With HSE06 ΔSCF, we obtain for an added Mg atom (bonded to 5 O at 1.98 to 2.45 Å; 4.0 Å into the amorphous InGaZnO4 from the interface) at Mg on Ga's site with added H (charge 0; 4.3 Å into the amorphous InGaZnO4 from the interface) in a stack of amorphous SiO2 on amorphous InGaZnO4 (model 2) (remark: atoms' shifts narrowly missed their lab check; one small model of the interface) a Mg 2p core-level binding energy referenced to the a-InGaZnO4 VBM (calibrated against one experimental line) of 47.14 eV. Calculations on an added Mg atom (bonded to 5 O at 1.96 to 2.17 Å; 3.2 Å into the monoclinic HfO2(010) from the electrode's outer plane) at Mg on Hf's site (3.2 Å into the monoclinic HfO2(010) from the electrode's outer plane) in a stack of monoclinic HfO2(010) slab contacted on both sides by TiN(001), with a surplus of 3.7 O atoms nm⁻² with PBEsol ΔSCF on r2SCAN geometries (remark: atoms' shifts narrowly missed their lab check; one small model of the interface; the oxide's binding energies are probably too high) yield a Mg 2p CEBE (zero at E_F, scale calibrated to one measured line) of 49.66 eV.